DFT results

vdW-DF-cx gives nickel hexathiohypodiphosphate (NiPS$_3$) (C2/m) (+3% uniaxial deformation along [100]) (remark: not the ground state; doubtful) an energy relative to the unstrained cell of 5.329 meV/atom and a uniaxial stress, positive in tension of 3.349 GPa.

DFT-PBE predicts that ordered SnGe$_{0.5}$Si$_{1.5}$N$_4$ (Pm) ((010) in-plane biaxial strain of -1%) has an energy relative to the unstrained cell of 2.819 meV/atom and a mean in-plane stress, positive in tension of -3.386 GPa.

rigid-ion Morse (force field) predicts that TiMg$_2$SiO$_6$ (R3) (+1.6% biaxial (10-10) strain at constant perpendicular cell length) has an energy relative to the unstrained cell of 5.956 meV/atom and a mean in-plane stress, positive in tension of 5.716 GPa.

DFT-PBEsol predicts that ordered Sc$_{0.6}$Al$_{0.4}$N (R-3m) (-1% uniaxial deformation along [0001]) has an energy relative to the unstrained cell of 1.555 meV/atom and a uniaxial stress, positive in tension of -4.750 GPa.

WC predicts that wurtzite copper monoiodide (+1.6% strain along the [0001] axis, no transverse cell relaxation) has an energy relative to the unstrained cell of 1.700 meV/atom and a uniaxial stress, positive in tension of 1.312 GPa.

PET-OMat-S+D3(BJ) (machine-learned potential) predicts that alpha-GaPO4 (P3121) (+2.4% biaxial strain in the (0001) plane) has an energy relative to the unstrained cell of 3.183 meV/atom and a mean in-plane stress, positive in tension of 1.582 GPa.

DFT-PBE gives Ni$_2$ZnO$_4$ (Fd-3m) ((111) in-plane biaxial strain of +3.6%) (remark: doubtful) an energy relative to the unstrained cell of 22.01 meV/atom.

revPBE+D3 predicts that ZnCdMgO$_3$ (P3m1) (+4.5% uniaxial deformation along [0001]) has an energy relative to the unstrained cell of 13.60 meV/atom and a uniaxial stress, positive in tension of 7.409 GPa.

MACE-MPA-0+D3(BJ) (machine-learned potential) gives ordered W$_{0.25}$Mo$_{0.75}$S$_2$ (Pmm2) (+2% biaxial (010) strain at constant perpendicular cell length) an energy relative to the unstrained cell of 15.20 meV/atom and a mean in-plane stress, positive in tension of 6.446 GPa.

DFT (r2SCAN) predicts that In$_{12}$CuAg$_2$Au (Pmm2) ((100) in-plane biaxial strain of -1.6%) (remark: doubtful) has an energy relative to the unstrained cell of 2.895 meV/atom.

DFT-PBE predicts that Ga2Al2As3Bi (Pm) (+3% biaxial strain in the (001) plane) has an energy relative to the unstrained cell of 16.71 meV/atom and a mean in-plane stress, positive in tension of 3.270 GPa.

SevenNet-l3i5 (machine-learned potential) gives ordered Ba$_{0.5}$Sr$_{0.5}$ZrO$_3$ (Amm2) ((001) in-plane biaxial strain of +4.5%) an energy relative to the unstrained cell of 48.73 meV/atom and a mean in-plane stress, positive in tension of 10.81 GPa.

vdW-DF2 gives ordered CdSe$_{0.5}$Te$_{0.5}$ (R3m) (+3% biaxial (0001) strain at constant perpendicular cell length) an energy relative to the unstrained cell of 14.12 meV/atom and a mean in-plane stress, positive in tension of 1.920 GPa.

SevenNet-l3i5 (machine-learned potential) predicts that W2Re (Fmmm) (+1% biaxial strain in the (001) plane) has an energy relative to the unstrained cell of 4.962 meV/atom and a mean in-plane stress, positive in tension of 4.869 GPa.

DFT-PBEsol predicts that HfCdSi$_2$O$_7$ (C2) (-2.4% biaxial (100) strain at constant perpendicular cell length) (remark: doubtful) has an energy relative to the unstrained cell of 16.19 meV/atom.

PET-OMat-S (machine-learned potential) predicts that Sn3GeO8 (C2/m) (+1.5% biaxial strain in the (010) plane) has an energy relative to the unstrained cell of 4.361 meV/atom and a mean in-plane stress, positive in tension of 3.769 GPa.